[ωB97M-V//ωB97X-D3(BJ)] the gas-phase abstraction SiHCl3 + H → SiCl3 + H2 (remark: this method missed its lab check on activation energies): activation enthalpy at 298 K (from separated reactants, doublet path) = 14.4 kJ/mol
[ωB97M(2)//PBE0-D3(BJ)] gas-phase reaction SnH3(NHMe) → SnH4 + HN=CH2 (remark: not checked against measurements): activation enthalpy at 298 K (one step) = 276.7 kJ/mol
[ωB97M-V/SMD//B3LYP-D4] first transition state in the aqueous cleavage of the Si-Si bond of Si(OH)3-SiH3 (a cluster model of silicon) by acid hydrolysis with H3O⁺, 3 further explicit waters, etchant at 1 mol/L, associative path; at this point: Si-O forms and H transfer: Si-Si Wiberg bond order (bond to the leaving group) = 0.91, intrinsic atomic orbital charge on the central Si = 1.50 e, intrinsic atomic orbital charge on the leaving Si = 0.32 e, Si-O Wiberg bond order (forming bond) = 0.23
[transition-state theory on ωB97M-V//r2SCAN+rVV10] amorphous Si3N4 with surface densities of 4.3 NH2 and 4.3 NH per nm², tricarbonyl(trimethylenemethane)ruthenium adsorbed on a full inhibitor layer of benzotriazole (bound by benzotriazole + NH2* → C6H4N3* + NH3; 3.4 per nm²), 1.16 nm² cell, gas at 10 Pa (remark: not checked against measurements; one patch of a glass that a learned potential made; the slab has a lower form; with estimated vibrations): log10 of the equilibrium fractional coverage by the intact molecule, ignoring reactions (250 °C) = -7.9
[PBEsol ΔSCF on r2SCAN+rVV10 geometries] bare (110) face of InP, Ga atom (in C2H6Ga; bonded to 2 C, and to P of the surface) of reacted GaMe3 (split into C2H6Ga (on P) and CH3 (on In)), coverage 0.68 per nm² (remark: its lab check passed, but had no case like this; its calibration, in a metal, may not carry over; other products may be lower): core-level Ga 2p3/2 binding energy (from the vacuum level of the adsorbate-free surface, calibrated to one measured line) = 1122.22 eV
[DD-PBE0] nitrogen substituting for oxygen in amorphous indium gallium zinc oxide (In:Ga:Zn = 3:2:1), at an O site originally bonded to Zn at 2.01 Å, In at 2.04 Å, In at 2.10 Å (remark: a learned potential made the glass; not checked against measurements, and a related check on crystals missed; one site in one model): transition level below conduction band (+1/-1) = 1.14 eV, transition level above valence band (+1/-1) = 1.90 eV
[HSE06 (relaxed in HSE06) + transition-state theory with r2SCAN prefactors] H at an interstitial site in a-In2O3, 180-atom sample no. 2 (remark: a learned potential made the glass; the activation energy is too high, to judge by measurements): log10 of the defect's diffusivity in cm²/s (charge +1, at 100 °C) = -17.8, log10 of the defect's diffusivity in cm²/s (charge +1, at 200 °C) = -14.3, log10 of the defect's diffusivity in cm²/s (charge +1, at 300 °C) = -12.2, log10 of the defect's diffusivity in cm²/s (charge +1, at 400 °C) = -10.6
[r2SCAN-D4//ωB97X-D3(BJ)] dissociative electron attachment to gas-phase Y(SiH3)Cl2 forming SiH3⁻ and YCl2 (remark: not checked against measurements): thermochemical threshold energy at 0 K = 1.03 eV
[r²SCAN] cubic hafnium carbide (HfC) [Fm-3m, cubic], hydrogen trapped by the carbon vacancy, H next to 6 Hf: shortest H-Hf distance = 2.44 Å, distance of H from the nearest ideal C site (a vacated one) = 0.00 Å
[PBEsol on HSE06 geometries] SiO2 film on the Si(001) substrate in model 2, Si dangling bond (backed by three Si, a model of the Pb1 centre) (charge 0; spin moment 1 μB; 1.1 Å into the Si from the interface; nearest its centre are Si at 0.0 Å, Si at 2.3 Å and Si at 2.3 Å) in a stack (remark: atoms' shifts narrowly missed their lab check; one small model of the interface): initial-state Si 2p binding-energy shift caused by the defect (one atom 0.0 Å from the defect's centre) = 0.21 eV, initial-state Si 2p binding-energy shift caused by the defect (one atom 2.3 Å from the defect's centre, the lower in value of 2 sorts there) = 0.02 eV, initial-state Si 2p binding-energy shift caused by the defect (one atom 2.3 Å from the defect's centre, the higher in value of 2 sorts there) = 0.13 eV, initial-state Si 2p binding-energy shift caused by the defect (one atom 2.4 Å from the defect's centre) = -0.02 eV, initial-state O 1s binding-energy shift caused by the defect (one atom 3.2 Å from the defect's centre) = 0.07 eV, initial-state O 1s binding-energy shift caused by the defect (one atom 3.3 Å from the defect's centre) = 0.00 eV
[HSE06 on r2SCAN geometries] a-InGaZnO4 obtained at a quenching rate of 270 K ps⁻¹, O atom (bonded to 2 In and 2 Zn at 1.94 to 2.20 Å), defect-free, quenched sample 4 (remark: such values missed their lab check; a learned potential made the glass; the sign means little, as η is near 1): quadrupole coupling C_Q of ¹⁷O = -2.83 MHz
[B2GP-PLYP-D3(BJ)//ωB97X-D3(BJ)] gas-phase electron-impact dissociative ionization ScCl2(SH) + e⁻ → SH⁺ + ScCl2 + 2e⁻ (remark: not checked against measurements): thermochemical threshold energy at 0 K = 14.39 eV
[r2SCAN on HSE06 geometries] Si, pair made of an interstitial C atom and substitutional Au, charge -2, spin 1/2, about Cs symmetry, nucleus: Si with 4 Si at 2.34 to 2.36 Å, 3.23 Å from the atom with the most spin, mean of 2 alike (remark: another electronic state than HSE06's): net spin on the atom (in its Voronoi cell) = 0.008 electrons
[PBEsol] monoclinic (P21/c) ZrO2 with La on 3.12% of the cation sites and F on 1.56% of the anion sites, stress-free, one quasi-random Zr31LaO63F cell (remark: not checked against measurements): shortest edge of the pseudocubic cell = 5.157 Å, middle edge of the pseudocubic cell = 5.226 Å, longest edge of the pseudocubic cell = 5.314 Å
[r2SCAN with semicore states] In-Ga-Zn oxide (amorphous, 4:2:3 metal atomic ratio), Ga atom (bonded to 5 O at 1.85 to 2.31 Å), defect-free, quenched sample 6 (remark: such values missed their lab check; a learned potential made the glass): quadrupole coupling C_Q of ⁷¹Ga = 18.5 MHz
[HISS] monoclinic HfO2, substitutional Ba impurity at the Hf site, net spin 1 μB at charge -1 and 0 μB at charge -2 (remark: one charge is never the lowest (negative U); this method missed its lab check): transition level above valence band (-1/-2) = 2.00 eV, transition level below conduction band (-1/-2) = 4.58 eV
[r2SCAN + Boltzmann transport] LaCu2 [P6/mmm] (remark: this method missed its lab check): phonon-limited resistivity at 373 K (along a) = 21.0 μΩ cm, phonon-limited resistivity at 373 K (along c) = 35.4 μΩ cm, phonon-limited resistivity at 373 K (averaged over directions) = 24.3 μΩ cm
[one-shot HSE06 on r2SCAN+rVV10 orbitals and geometries] free-standing (100) slab of polar orthorhombic (Pca21) Hf0.5Zr0.5O2 with 6 cation layers, polar axis c, Hf and Zr in alternate planes, with 1 × (O replaced by 2 Cl) on each face per 26 Å² cell (remark: not checked against measurements; the k-mesh can miss a band edge): electron affinity (from the bulk band edge, polarization's positive face) = 4.05 eV, electron affinity (from the bulk band edge, polarization's negative face) = 4.37 eV
[HSE06] orthorhombic ZrSn2 intermetallic [Fddd, orthorhombic], r2SCAN structure, axes a < b < c: mean Fermi velocity = 9.16 ×10⁵ m/s
[r²SCAN] P at the Σ17 (530)[001] symmetric tilt grain boundary in bcc Mo, interstitial, 3.46 solute atoms per nm² (remark: the solute changed the boundary's structure): shortest P-Mo distance = 2.37 Å, Bader charge of the P solute = -1.12 e, expansion normal to the boundary, relative to the clean one = 0.31 Å
[PBE0-D3(BJ)] gas-phase reaction Ta(NMe2)5 → TaH(NMe2)4 + MeN=CH2 (remark: not checked against measurements): reaction enthalpy at 298 K = 163.4 kJ/mol, reaction entropy at 298 K and 1 bar = 196 J/(mol K)
[r²SCAN] interstitial H in a non-crystalline In-Ga-Zn mixed oxide (In:Ga:Zn = 1:2:1 by moles of metal) (remark: a learned potential made the glass; not checked against measurements): standard deviation over sites of the lowest single-hop barrier (charge +1, the proton moves to another O) = 0.29 eV
[PBEsol (partly with r2SCAN force constants) + T-matrix and Boltzmann transport] aluminum antimonide (AlSb), substitutional As impurity at the Sb site, neutral, 1e20 defects/cm³, 300 K, relaxation-time approximation (remark: the same calculation in r2SCAN missed its lab check): phonon frequency (below which 50% of the heat is carried) = 1.1 THz, phonon mean free path (below which 50% of the heat is carried) = 590 nm
[r²SCAN] wurtzite-structure GaN with 16.7% of its cation sites occupied by Y, (0001) film at 0% biaxial strain, one quasi-random Ga40Y8N48 cell, uniform polarization reversal through the layered hexagonal structure (remark: the same calculation in r2SCAN+rVV10 missed its lab check; real films switch at far lower fields): intrinsic coercive field from the path's steepest slope (forward) = 36.4 MV/cm, intrinsic coercive field from the path's steepest slope (backward) = 36.5 MV/cm